1. 4H-SiC (P63mc), interstitial Ni, 4H polytype, charge +1, 1 unpaired electron, no free-carrier scattering, 1e20 defects/cm³, averaged over directions: r2SCAN + T-matrix and Boltzmann transport (remark: this method missed its lab check on dopants that give free carriers; the defect's scattering is probably a little low; leaves out scattering by the defect's spin or reorientation; rough, as its electronic state depends on the k-points) κ_L (300 K, massless defect, IFC perturbation only) 254 W m⁻¹ K⁻¹